Computed values

regular C-C bond with added O near the interface of SiO2 on the polar faces of 4H-SiC (model 4), 1.1 Å into the 4H-SiC from interface 1, the Si face, (0001), of 4H-SiC against SiO2 by HISS (remark: one site in one model; the defect moves or rebonds away from this site; not checked against measurements) → passivation reaction energy referenced to O2 molecules, with the Fermi level at midgap of 4H-SiC (negative = exothermic) -1.62 eV, passivation reaction energy (negative if exothermic) from H2O, releasing H2 (Fermi level at mid-gap of 4H-SiC) 1.14 eV
a Ga dangling bond (backed by three N) near the interface of Al2SiO5 on GaN(0001), 0.8 Å into the GaN from interface 1, the Ga face, (0001), of GaN against Al2SiO5 by hybrid DFT (HSE06) (remark: one site in one model) → integrated spin density in charge state 0 1 μB, closest-neighbor bond length of the Ga atom, to N, charge state 0 1.982 Å, IAO partial charge on Ga (charge state 0) 0.60 e, Hirshfeld spin population of the most spin-polarized atom, Ga, charge state 0 0.47 μB
cyclo-CH2CH2CH2CHCHCH adsorbed on Ru(0001) by optB88-vdW//rev-vdW-DF2 (remark: the same calculation in rev-vdW-DF2 missed its lab check) → ΔE_form (ref. CH4(g) and H2(g)) 3.81 eV
AlEt3 adsorbed on amorphous HfO2 with 6.7 OH per nm², coverage 0.84 per nm², intact by r2SCAN+rVV10 (remark: one small patch, and a learned potential made the glass) → shortest bond from adsorbate Al to surface O 1.89 Å, maximum adsorption-induced Al–C bond length change 0.041 Å
Cs5Cd2Tl11 (space group Amm2), r2SCAN structure, axes a < c < b by PBEsol + Boltzmann transport with a constant mean free path (remark: not checked against measurements) → relative resistivity change in a transverse magnetic field (orbital effect, averaged over three axes, B times mean free path of 100 T nm) 5.0 %, relative resistivity change in a transverse magnetic field (orbital effect, averaged over three axes, B times mean free path of 1000 T nm) 110 %, longitudinal orbital MR (three-axis average, field × mean free path = 100 T nm) 2.5 %, longitudinal orbital MR (three-axis average, field × mean free path = 1000 T nm) 24 %
amorphous In2O3, O atom (bonded to 4 In; 2.62 Å from the defect) at interstitial H (charge -1; as H on metal; nearest metals In at 1.9 Å, In at 2.0 Å, In at 2.8 Å, In at 2.8 Å and In at 3.1 Å) by LAK on r2SCAN geometries (remark: such values missed their lab check; a learned potential made the glass; usually not the lowest form at this charge; includes a lasting rearrangement of the glass) → ¹⁷O C_Q -2.16 MHz
formation of Ta(NH)* and (CH3)3CN* from Ta((CH3)3CN)(NH)* on the N-terminated (10-11) facet of ε-phase TaN by harmonic transition-state theory on r2SCAN+rVV10//rev-vdW-DF2 (remark: the same calculation in rev-vdW-DF2 missed its lab check on barriers; the saddle has no imaginary mode on a rigid slab) → log10 of the rate constant of the forward reaction in s⁻¹ at 200 °C -1.8, log10 of the rate constant of the forward reaction in s⁻¹ at 300 °C 0.6, log10 of the rate constant of the forward reaction in s⁻¹ at 400 °C 2.3, log₁₀(k_−1/s⁻¹), reverse step, per site with θ = 1 for each reacting adsorbate, T = 300 °C 0.2
amorphous Si3N4 with 4.3 NH2 and 4.3 NH per nm², reaction N-H* + SiH3Cl → N-SiH2Cl* + H2, 1.16 nm² cell, gas at 10 Pa by transition-state theory on HSE06-D3(BJ)//r2SCAN+rVV10 (remark: r2SCAN+rVV10 missed its lab check on sticking probabilities; its edge-sharing tetrahedra may be unusually reactive; one patch of a glass that a learned potential made; other bonds change too; the slab has a lower form; with estimated vibrations) → common logarithm of the net per-site reaction rate in s⁻¹ at 150 °C, competition from other reactions ignored -6.5, common logarithm of the net per-site reaction rate in s⁻¹ at 250 °C, competition from other reactions ignored -5.2, common logarithm of the net per-site reaction rate in s⁻¹ at 350 °C, competition from other reactions ignored -4.3, common logarithm of the net per-site reaction rate in s⁻¹ at 450 °C, competition from other reactions ignored -3.7
HCl on a-SiO2 with 2.1 OSiMe3 and 2.1 OH per nm², coverage 0.69 per nm², intact by r2SCAN+rVV10 (remark: one small patch, and a learned potential made the glass; the surface is metastable, as it has a lower form) → net QTAIM charge of the adsorbate -0.03 e, vacuum energy level shift on adsorption 0.17 eV
w-CoO(0001) with a bridging OH density of 5.7 × 10¹⁴ cm⁻² (Co native oxide model), reaction pyridine → C5H4N* + H* (by C-H scission), 1.40 nm² cell by r2SCAN+rVV10 (remark: not checked against measurements; other bonds change too) → E(adsorbed products) − E(separated reactants) -0.78 eV
gas-phase dissociative electron attachment e⁻ + SiH2(OMe)2 → SiH2(OMe)⁻ + OCH3 by B2GP-PLYP-D3(BJ)//ωB97X-D3(BJ) (remark: not checked against measurements) → Eth (thermochemical, 0 K) 3.85 eV
surface reaction PH(ads) → H(ads) + P(ads) on Si-terminated CoSi2(111) by optB88-vdW//rev-vdW-DF2 (remark: the same calculation in rev-vdW-DF2 missed its lab check) → reaction barrier measured from the adsorbed reactant 0.63 eV